Simulation summary

(20$\bar{1}$)-oriented Cu$_2$CdSnTeSe$_3$ surface in Cm, No. 8, outermost layer CdSe$_2$, subsurface Sn
functional: r2SCAN+rVV10
vacuum work function: 5.24 eV

(111)-oriented BaRu$_2$Ge$_2$ surface in Fddd, No. 70, outermost layer Ba, subsurface Ge
functional: r2SCAN
vacuum work function: 2.93 eV

(001)-oriented La$_2$IrPdAs$_2$O$_2$ surface in P$\bar{4}$m2, No. 115, outermost layer As, subsurface IrPd
functional: r2SCAN
vacuum work function: 4.43 eV

Mg2RhPt in Fm-3m, (111) surface, ending in Mg over Pt
functional: r2SCAN
vacuum work function: 3.37 eV

(001)-oriented Y$_3$Ir$_2$ surface in I4/mcm, No. 140, outermost layer 4 Y, subsurface 2 Ir
functional: r2SCAN
vacuum work function: 2.90 eV

NiCo2S4 in Fd-3m, (100) surface, ending in half a plane of Ni over 2 S
functional: r2SCAN
vacuum work function: 5.30 eV

(100)-oriented MoSb$_2$S surface in C2/m, No. 12, outermost layer half a plane of Sb, subsurface S, Sb, Mo, Mo, Sb, S, Sb, Sb, S and Sb
functional: r2SCAN
vacuum work function: 4.71 eV

(101)-oriented CaIrIn$_2$Ga$_2$ surface in Pmma, No. 51, outermost layer Ca, subsurface Ga
functional: r2SCAN
vacuum work function: 3.63 eV

YV6Sn6 in P6/mmm, (10-11) surface, ending in 2 Sn over 3 V
functional: r2SCAN
vacuum work function: 4.41 eV

(001)-oriented V$_7$Cr surface in I4/mmm, No. 139, outermost layer 2 V, subsurface 2 V and VCr
functional: r2SCAN
vacuum work function: 3.90 eV

(010)-oriented LaPdIn$_4$ surface in Cmcm, No. 63, outermost layer 2 In, subsurface In
functional: r2SCAN
vacuum work function: 4.06 eV

(100)-oriented Sc$_3$Ni$_2$Si$_3$ surface in Cmcm, No. 63, outermost layer Sc$_3$Ni$_2$Si$_3$, subsurface Sc$_3$Ni$_2$Si$_3$
functional: r2SCAN
vacuum work function: 4.13 eV